Computed values

amorphous indium-zinc oxide (2:1 In:Zn), In atom (bonded to 6 O; 3.60 Å from the defect) at interstitial H (charge -1; as H on metal; nearest metals In at 1.8 Å, In at 1.9 Å, Zn at 2.9 Å, In at 3.0 Å and In at 3.2 Å); DFT (r2SCAN) (remark: such values missed their lab check, which had only other elements; a learned potential made the glass; usually not the lowest form at this charge); quadrupole coupling C_Q of ¹¹⁵In: 108 MHz; field-gradient asymmetry η: 0.87
amorphous InGaZnO_x (In/Ga/Zn molar ratio 5/1/3), In atom (neighbours O at 2.05, 2.13, 2.15, 2.17 and 2.38 Å; nearest metal Zn at 2.79 Å; 3.98 Å from the defect) at interstitial H (charge +1; as a hydroxyl; nearest metals Zn at 2.4 Å, Zn at 2.5 Å, Zn at 2.5 Å, In at 2.6 Å and In at 2.7 Å); HSE06 on r2SCAN geometries (remark: such values missed their lab check, which had only other elements; a learned potential made the glass; the structure isn't a minimum in HSE06; includes a lasting rearrangement of the glass); quadrupole coupling C_Q of ¹¹⁵In: -275 MHz; field-gradient asymmetry η: 0.72
amorphous InGaZnO_x (In/Ga/Zn molar ratio 5/1/6), In atom (bonded to 6 O; 3.97 Å from the defect) at an O vacancy holding one H (charge +1; as H on metal; the missing O was bonded to 2 In and 2 Zn; nearest metals In at 1.8 Å, In at 2.1 Å, Zn at 2.4 Å, Zn at 2.7 Å and Zn at 2.9 Å); LAK on r2SCAN geometries (remark: such values missed their lab check, which had only other elements; a learned potential made the glass; includes a lasting rearrangement of the glass); quadrupole coupling C_Q of ¹¹⁵In: -75 MHz
amorphous InGaZnO_x (In/Ga/Zn molar ratio 10/1/1), In atom (bonded to 6 O; 2.80 Å from the defect) at an O vacancy with one H 3.1 Å away (charge -1; as H on metal; the missing O was bonded to 4 In; the metals nearest to the vacant site are In at 1.7 Å, In at 1.9 Å, In at 2.2 Å, In at 3.1 Å and In at 3.7 Å); DFT (r2SCAN) (remark: such values missed their lab check, which had only other elements; a learned potential made the glass; it may ionize in a larger cell; metals trap two of the electrons, and in HSE06 such forms are almost never as stable as charge +1); quadrupole coupling C_Q of ¹¹⁵In: 325 MHz; field-gradient asymmetry η: 0.50
amorphous indium-zinc oxide (5:1 In:Zn), In atom (bonded to 6 O; 3.92 Å from the defect) at an O vacancy holding one H (charge +1; as H on metal; the missing O was bonded to 3 In; nearest metals In at 1.9 Å, In at 2.0 Å, In at 2.1 Å, Zn at 3.5 Å and In at 3.5 Å); HSE06 on r2SCAN geometries (remark: such values missed their lab check, which had only other elements; a learned potential made the glass); quadrupole coupling C_Q of ¹¹⁵In: -226 MHz
amorphous indium-gallium oxide (1:2 In:Ga), In atom (bonded to 5 O; to 6 O without the defect; 3.85 Å from the defect) at interstitial H (charge -1; as H on metal; nearest metals Ga at 1.5 Å, Ga at 1.9 Å, Ga at 2.8 Å, In at 3.0 Å and Ga at 3.1 Å); LAK on r2SCAN geometries (remark: such values missed their lab check, which had only other elements; a learned potential made the glass; usually not the lowest form at this charge); quadrupole coupling C_Q of ¹¹⁵In: -267 MHz
amorphous indium-gallium oxide (2:1 In:Ga), In atom (bonded to 5 O; to 6 O without the defect; 2.68 Å from the defect) at an O vacancy (charge +2; the missing O was bonded to 4 In; nearest metals In at 2.1 Å, In at 2.2 Å, In at 2.4 Å, In at 2.7 Å and In at 3.2 Å); LAK on r2SCAN geometries (remark: such values missed their lab check, which had only other elements; a learned potential made the glass; the sign means little, as η is near 1); quadrupole coupling C_Q of ¹¹⁵In: -213 MHz
amorphous indium-gallium oxide (1:1 In:Ga), In atom (bonded to 6 O at 2.09 to 2.35 Å), quenched structure 7, no defects; HSE06 on r2SCAN geometries (remark: such values missed their lab check, which had only other elements; a learned potential made the glass); quadrupole coupling C_Q of ¹¹⁵In: -208 MHz